Crystal; Space group; System; Functional; Remark; ΔE_sub [eV]
CuAl2-type iron distannide; -; Nb_Fe defect, site fraction 1/8; HSE06; "not the ground state; doubtful: it includes the strain energy of another functional's geometry"; -0.66
orthorhombic copper metagermanate; -; Te_Ge defect, site fraction 1/6; r²SCAN+rVV10; "not the ground state; doubtful"; 3.84
Ti3NbCo8; Cm, #8; Ta_Ti defect (next to 12 Co and 4 Ti), site fraction 1/9; PBEsol; doubtful: it relaxed to a cell whose proportions differ from the given one's by over 8%; 0.25
MgLa3In12; P4/mmm, #123; Hf_La defect (site 1 of 2), site fraction 1/6; r²SCAN+SOC; doubtful: it includes the strain energy of another functional's geometry; 2.13